First-principles data

With r2SCAN+rVV10, we obtain for glassy Ta21.6Ba12.2O66.2 (remark: a learned potential made the glass; this method failed its lab check; its conductivities tend to be low) an Allen-Feldman thermal conductivity at 300 K of 0.507 W/(m·K) and a thermal diffusivity at 300 K of 0.254 mm²/s.
Calculations on glassy SiN0.515 (3.3 g/cm3) with r2SCAN+rVV10 (remark: a learned potential made the glass; the glass is under strong stress) yield a Cahill-Pohl lower limit to the thermal conductivity at 300 K of 1.5 W/(m·K), a high-temperature minimum thermal conductivity (Cahill model) of 2.1 W/(m·K), a v_L of 9.31 km s⁻¹ and a transverse sound velocity of 5.01 km s⁻¹.
Calculations on a tungsten substitutional on niobium (W_Nb) in glassy Nb2O5 with HSE06 (remark: this method missed its lab check; a learned potential made the glass; only 2 of 6 sites gave a value) yield a std. dev. over sites, vertical level vs. VBM, -1 → 0 of 0.18 eV.
Calculations on glassy Ta16.9Al16.3O66.8 with r2SCAN+rVV10 (remark: a learned potential made the glass) yield an isochoric specific heat capacity from harmonic phonons at 100 K of 0.146 J/g·K, an isochoric specific heat capacity from harmonic phonons at 150 K of 0.224 J/g·K, an isochoric specific heat capacity from harmonic phonons at 200 K of 0.289 J/g·K, an isochoric specific heat capacity from harmonic phonons at 250 K of 0.340 J/g·K, an isochoric specific heat capacity from harmonic phonons at 300 K of 0.380 J/g·K and an isochoric specific heat capacity from harmonic phonons at 400 K of 0.434 J/g·K.